Computed values

r2SCAN gives the point defect Kᵢ in alpha-quartz SiO₂ [P3₂21, trigonal] (remark: this charge state isn't settled) a nearest-neighbour K–O distance, charge state 0 of 2.41 Å. HSE06 on r2SCAN+rVV10 geometries predicts that the (010) 180° DW in polar Pca21-phase Hf₀.₅Zr₀.₅O₂ (with the tetragonal pattern reversed and the polar layers shifted by half a cell, cations ordered in planes that alternate along c, at +1% biaxial strain across the polar axis) (remark: not checked against measurements; the cell's two walls differ) has an areal energy density of the domain wall of 328.2 mJ/m² and an areal energy barrier for the whole domain wall to move by one step, oxygen not leaving its cation tetrahedron of 217.4 mJ/m².